Formula & Space group & Method & Shear modulus [GPa] & Young's modulus E [GPa] & Poisson's ratio σ & Theoretical density [g/cm^3] & K [GPa] & Universal anisotropy \\
\hline
Gd2Ba3O7 & I4/mmm, no. 139 & r²SCAN & 49.3 & 126 & 0.28 & 6.52 & 94.9 & 0.18 \\
Sc4SbAsSe2 & P2/m, no. 10 & r²SCAN & 52.1 & 129 & 0.24 & 5.11 & 81.2 & 0.55 \\